Al5As3Sb2 (R3m, No. 160) by DFT (r2SCAN) → ΔHf -0.44 eV atom⁻¹
Rh2Ni2Mg3In (Fmmm, No. 69), +1.5% (100) biaxial strain by DFT (r2SCAN) → unit-cell edge length a 6.168 Å, b-axis length 8.708 Å, c-axis lattice parameter 8.839 Å, volumetric mass density 7.148 g/cm^3, ⟨dNN⟩ 2.668 Å, shortest Rh–neighbor distance in the first coordination shell 2.668 Å
hexagonal diamond Si (P63/mmc), +1.5% biaxial strain in the (0001) plane by DFT (r2SCAN) → calculated minimum vertical band gap 1.105 eV; vs experiment: unstrained Si (diamond, Fd-3m): smallest direct gap = 3.35 eV (0 K, at zone centre)
HfSnO4 (Cmmm), -1.5% biaxial strain in the (001) plane by DFT-PBEsol → strain energy per atom 6.509 meV atom⁻¹, mean biaxial stress (tension positive) -5.405 GPa